Calculated properties

amorphous Sn46Ga34In20 oxide; r2SCAN+rVV10 (remark: a learned potential made the glass; this method failed its lab check; its conductivities tend to be low); diffuson thermal conductivity (Allen-Feldman) at room temperature 0.817 W/(m·K); thermal diffusivity at room temperature 0.325 mm²/s